Formula	Space group	Case	Method	Density of states within about 0.4 eV of the Fermi energy [states/eV per atom]
intermetallic Pt3Cu5	Cmmm, no. 65	point defect Li_Cu (site 1 of 3), on 1 of 20 sublattice sites	r²SCAN	0.635
Nb3Mn5Co3Al	P3m1	-	rev-vdW-DF2	1.216
intermetallic La3CoBi	I4/mcm, no. 140	point defect Sn_Bi, on 1 of 6 sublattice sites	r²SCAN	0.628
intermetallic Ca3Au4Zn2In2	P-3m1, no. 164	point defect Zn_i^{×}, 33-atom host supercell	r²SCAN	0.420
NbRu5NiAl5	I-4m2	neutral Al vacancy (site 2 of 3), 24-atom cell	HISS	0.332
Fe2Al3Si	Fd-3m	Ga substituting for Si, 1 in 4	HSE	0.307
AlB2-type hafnium diboride	-	point defect Cd_Hf, on 1 of 8 sublattice sites	HSE	0.107
intermetallic Y3CuAl3	P-1, no. 2	-	DFT-LDA	0.886